Crystal & Space group & Case & Method & Remark & Result \\
\hline
orthorhombic Y-Ru-In compound Y$_{3}$Ru$_{2}$In & Cmcm & - & rev-vdW-DF2 & - & crystal density 7.55 g cm⁻³; signed distance to the hull of all other phases (positive above) 72 meV/atom; DOS(E$_{F}$) 0.59 per eV per atom \\
tetragonal Ni-Pt compound Ni$_{2}$Pt & P4/mmm & - & r²SCAN & - & compression modulus 227 GPa \\
tetragonal La$_{7}$CsAs$_{4}$Te$_{2}$Se & I$\bar{4}$m2 & - & r²SCAN+rVV10 & the magnetic order is undecided & net magnetic moment μ 0.04 μB/atom \\
orthorhombic zinc beryllium selenide (ZnBe$_{3}$Se$_{4}$) & Pmm2 & - & r²SCAN+rVV10 & - & net magnetic moment μ 0.00 μB/atom \\
rhombohedral dysprosium gold sulfide (DyAuS$_{2}$) & R$\bar{3}$m & - & HSE & 4f levels left out & theoretical bandgap 2.80 eV \\
trigonal Fe$_{4}$As$_{2}$O$_{9}$ & P321 & - & r²SCAN+U & - & crystal density 4.43 g cm⁻³; signed distance to the hull of all other phases (positive above) 32 meV/atom \\
monoclinic samarium aluminum oxide (Sm$_{3}$AlO$_{6}$) & P2$_{1}$/c & - & G₀W₀@r²SCAN & 4f levels left out & theoretical fundamental band gap from G₀W₀ 6.75 eV \\
Pb3BiTe4 & Pm-3m & - & r²SCAN+rVV10 & the magnetic order is undecided & maximum atomic magnetic moment μ$_{max}$ 0.47 Bohr magnetons; magnetisation μ$_{0M}$ 0.00 T; abs((N_↑ − N_↓)/(N_↑ + N_↓)) at E$_{F}$ 0.00 % \\
ZrTi3N4 & Cmmm & - & r²SCAN & - & E$_{form}$ -1.90 eV/atom \\
orthorhombic MnCr2C2 & Cmcm & - & GGA-PBEsol & - & crystal density 7.11 g cm⁻³; signed distance to the hull of all other phases (positive above) 42 meV/atom; DOS(E$_{F}$) 0.86 per eV per atom \\
MgGa2O4 & Imma & interstitial H & derived from HSE06, and from the study of a defect (r²SCAN, against HSE06's band edges) & - & ΔE$_{f}$(H⁺) for E$_{F}$ at the donor level of hydrogen 2.12 eV \\
tetragonal iron silver gallium telluride (Fe$_{16}$Ag$_{2}$Ga$_{5}$Te$_{4}$) & P4/mmm & - & r²SCAN & - & average volume per atom 15.8 Å^3/atom \\